compound  space group  case  method  N(E) within ~0.2 eV of EF [states/eV per atom]
PdCo₃GeSi₃  R3, #146  -1% biaxial strain parallel to (0001)  GGA-PBEsol  0.443